Li5ScF8 (P4332), ion: Li, by: vacancy, directions: 3 | a learned potential (on structures that it relaxed and DFT didn't) | migration barrier for Li by vacancies in all three directions, by a learned potential: 0.22 eV
beta-Li₃N, ion: Li, by: vacancy, directions: 3 | a learned potential (on structures that it relaxed and DFT didn't) | migration barrier for Li by vacancies in all three directions, by a learned potential: 0.12 eV